Computed values

| Compound | Case | Theory | Remark | Shortest Mo–Cl bond [Å] | Maximum Mo–Cl bond length [Å] | Shortest Mo(adsorbate)–Rh(surface) bond length [Å] | Largest Mo(adsorbate)–Rh(surface) bond distance [Å] | Vertical offset Δz from the highest non-H atom of the pre-adsorption surface [Å] |
|---|---|---|---|---|---|---|---|---|
| uncovered (111) face of rhodium | Mo atom (bonded to 5 Cl, and to 3 Rh of the surface) of intact adsorbed MoCl5, coverage 1.01 per nm² | r2SCAN+rVV10 | includes a rearrangement of the slab | 2.33 | 2.59 | 2.42 | 2.84 | 2.2 |